According to TM, HfPd3 [#166] has a mean density of states in a window of roughly ±0.4 eV centred on EF of 0.209 states/eV per atom.
At the MS-B86bl level, Heusler LiNi2Ge [#225] shows a mean density of states in a window of roughly ±0.4 eV centred on EF of 0.594 states/eV per atom.